DFT results

Task: estimate the DFT-r2SCAN result for Zr3N [R-3c].
Answer: plasma energy ħω_p 3.00 eV, r.m.s. Fermi speed 2.84 ×10⁵ m/s, ρ·λ 16.0 ×10⁻¹⁶ Ω m², minimum plasma frequency 2.70 eV, maximum plasma frequency 3.52 eV and ρ$_{0λ}$ along the best axis 12.0 ×10⁻¹⁶ Ω m²

Q: What does DFT-r2SCAN give for orthorhombic Cl$_{4}$Na$_{2}$Zn [Pnma]?
A: The average volume of sodium atoms by Bader partitioning is 9.4 Å3, the average volume of zinc atoms by Bader partitioning is 12.7 Å3 and the average volume of chlorine atoms by Bader partitioning is 35.4 Å3.

Q: What does DFT-r2SCAN give for La3IrSn3Ge2 [P-62m]?
A: The (ρλ)_max (worst transport axis) is 32.3 ×10⁻¹⁶ Ω m².

Q: What does DFT-r2SCAN give for cubic AlIrMgZr [F$\bar{4}$3m]?
A: The Pugh ratio (K/G) is 2.23, the longitudinal sound velocity v$_{L}$ is 5.35 km/s, the transverse wave speed c$_{T}$ is 2.84 km/s, the Debye sound velocity v$_{D}$ is 3.17 km/s, the Debye temp. is 370 K and the minimal lattice thermal conductivity (k$_{min}$) is 0.94 W/mK.

Q: What does r2SCAN+rVV10 give for triclinic LiNp$_{3}$Rb$_{2}$S$_{8}$ [P1]?
A: The E$_{form}$ is -1.64 eV atom⁻¹.

Task: estimate the DFT-r2SCAN result for tetragonal Ni$_{5}$TaZn$_{2}$ [I4/mmm].
Answer: 400–700 nm absorption cross section per volume of a sphere in water in the small-particle limit 9.9 μm²/μm³ and 700–1350 nm absorption cross section per volume of a sphere in water in the small-particle limit 3.1 μm²/μm³

Task: estimate the r2SCAN + spin-orbit coupling result for rhombohedral Nb$_{3}$O$_{24}$P$_{6}$Sc [R3].
Answer: r²SCAN energy gap with spin-orbit interaction 3.47 eV

Task: estimate the DFT-r2SCAN result for Cu3NbSe3S [R3m].
Answer: electron DOS effective mass 2.5 m_0, N$_{C}$ (300 K) 1e+20 cm^-3, CB1–CB2 separation 0.49 eV, m$_{h}$ 0.89 m_0, m$_{h}$* (DOS) 1.0 m_0 and VB effective density of states at room temperature 2.7e+19 cm^-3